gas-phase dissociative ionization e⁻ + SnCl3(dmae) → SnCl2(dmae) + Cl⁺ + 2 e⁻, dmae: 2-dimethylaminoethoxo by B2GP-PLYP-D3(BJ)//ωB97X-D3(BJ) (remark: not checked against measurements) => 0 K thermochemical threshold energy 16.44 eV
gas-phase dissociative ionization e⁻ + Ni(CO)3(NCMe) → Ni(CO)3 + MeCN⁺ + 2 e⁻, NCMe: acetonitrile by PBE0-D3(BJ)//ωB97X-D3(BJ) (remark: not checked against measurements; the double hybrid and the other functionals disagree) => 0 K thermochemical threshold energy 12.39 eV
ion-pair production in the gas phase (e + Ni(CO)₂ → CO⁺ + Ni(CO)⁻ + e) by PBE0-D3(BJ)//ωB97X-D3(BJ) (remark: not checked against measurements) => 0 K thermochemical threshold energy 15.30 eV
the gas-phase dissociative ionization e⁻ + AlOF → AlF + O⁺ + 2 e⁻ by r2SCAN-D4//ωB97X-D3(BJ) (remark: not checked against measurements) => 0 K thermochemical threshold energy 18.03 eV
gas-phase dissociative electron attachment e⁻ + MoMeF3 → MoMeF2 + F⁻ by r2SCAN-D4//ωB97X-D3(BJ) (remark: not checked against measurements) => 0 K thermochemical threshold energy 1.94 eV
gas-phase ion-pair dissociation e⁻ + IrF₃(NH₂) → IrF₂(NH₂)⁺ + F⁻ + e⁻ by r2SCAN-D4//ωB97X-D3(BJ) (remark: not checked against measurements) => 0 K thermochemical threshold energy 9.44 eV
gas-phase dipolar dissociation e⁻ + SbBr → Sb⁺ + Br⁻ + e⁻ by B2GP-PLYP-D3(BJ)//ωB97X-D3(BJ) (remark: not checked against measurements; an atom's spin-orbit lowering may be too small) => 0 K thermochemical threshold energy 7.99 eV
gas-phase dissociative electron capture by Ir(O₂CH)₂ to give O₂CH and the rearranged Ir(O₂CH)⁻ anion by PBE0-D3(BJ)//ωB97X-D3(BJ) (remark: not checked against measurements; a ground state's spin is unsure) => 0 K thermochemical threshold energy 2.92 eV
the gas-phase dissociative electron attachment e⁻ + BH2Et → BHEt + H⁻ by ωB97M-V//ωB97X-D3(BJ) (remark: not checked against measurements) => 0 K thermochemical threshold energy 3.71 eV
gas-phase dissociative ionization e⁻ + Mn(MeCp)(CO)3 → Mn(MeCp)(CO)2 + CO⁺ + 2 e⁻ by B2GP-PLYP-D3(BJ)//ωB97X-D3(BJ) (remark: this method's mean absolute error is over its lab check's limit; the double hybrid and the other functionals disagree; a ground state's spin is unsure; spin-contaminated) => 0 K thermochemical threshold energy 17.37 eV
the gas-phase dissociative electron attachment e⁻ + TaF5(NH3) → TaF5⁻ + NH3 by PBE0-D3(BJ)//ωB97X-D3(BJ) (remark: not checked against measurements) => 0 K thermochemical threshold energy 0.17 eV
gas-phase ionizing electron–GaCl₂(OCH₂CF₃) collision yielding GaCl₂ + OCH₂CF₃⁺ + 2e (fragment ion rearranged) by PBE0-D3(BJ)//ωB97X-D3(BJ) (remark: not checked against measurements) => 0 K thermochemical threshold energy 11.50 eV
gas-phase electron-impact dissociative ionization CuCl(PH₃) + e⁻ → PH₃⁺ + CuCl + 2e⁻ by ωB97M-V//ωB97X-D3(BJ) (remark: not checked against measurements) => 0 K thermochemical threshold energy 11.48 eV
gas-phase dissociative electron attachment e⁻ + SiMe3(tBu) → SiMe2(tBu)⁻ + CH3 by r2SCAN-D4//ωB97X-D3(BJ) (remark: not checked against measurements) => 0 K thermochemical threshold energy 2.79 eV
the gas-phase dissociative electron attachment e⁻ + Li(Me-amd) → Li⁻ + Me-amd, Me-amd: N,N'-dimethylacetamidinato by CCSD(T)//ωB97X-D3(BJ) (remark: not checked against measurements) => 0 K thermochemical threshold energy 3.23 eV
dissociative ionization of gaseous HCOCl into ClCO + H⁺ + 2 e⁻ by electron impact by PBE0-D3(BJ)//ωB97X-D3(BJ) (remark: not checked against measurements) => 0 K thermochemical threshold energy 17.41 eV
gas-phase dissociative ionization e⁻ + PGMEA → CH3OCH2CH(CH3)OCO⁺ (as loosely held pieces) + CH3 + 2 e⁻, parent molecule: 1-methoxy-2-propyl acetate by B2GP-PLYP-D3(BJ)//ωB97X-D3(BJ) (remark: this method's mean absolute error is over its lab check's limit) => 0 K thermochemical threshold energy 9.70 eV
gas-phase dissociative electron attachment e⁻ + Rh(thd) → Rh⁻ + thd, thd: 2,2,6,6-tetramethyl-3,5-heptanedionato by B2GP-PLYP-D3(BJ)//ωB97X-D3(BJ) (remark: not checked against measurements; a ground state's spin is unsure; an atom's spin-orbit lowering may be too small) => 0 K thermochemical threshold energy 2.44 eV
gas-phase dissociative electron attachment e⁻ + ZnMe(SiMe3) → ZnMe⁻ + SiMe3 by B2GP-PLYP-D3(BJ)//ωB97X-D3(BJ) (remark: not checked against measurements) => 0 K thermochemical threshold energy 2.10 eV
the gas-phase ion-pair formation e⁻ + ZnMe(OAc) → Zn(OAc)⁺ + CH3⁻ + e⁻ by PBE0-D3(BJ)//ωB97X-D3(BJ) (remark: not checked against measurements) => 0 K thermochemical threshold energy 11.11 eV
MoCl⁻ formation by electron attachment to gas-phase MoSCl with loss of a neutral sulfur atom by PBE0-D3(BJ)//ωB97X-D3(BJ) (remark: not checked against measurements; a ground state's spin is unsure) => 0 K thermochemical threshold energy 3.17 eV
the gas-phase dissociative ionization e⁻ + RhClBr → RhBr⁺ + Cl + 2 e⁻ by r2SCAN-D4//ωB97X-D3(BJ) (remark: not checked against measurements) => 0 K thermochemical threshold energy 11.96 eV
fragmentation of a free PbS molecule into atomic lead and the S⁻ anion upon electron capture by B2GP-PLYP-D3(BJ)//ωB97X-D3(BJ) (remark: not checked against measurements; an atom's spin-orbit lowering may be too small) => 0 K thermochemical threshold energy 1.88 eV
gas-phase dissociative ionization e⁻ + SiMe2(CF3) → SiMe(CF3)⁺ + CH3 + 2 e⁻ by r2SCAN-D4//ωB97X-D3(BJ) (remark: not checked against measurements) => 0 K thermochemical threshold energy 11.41 eV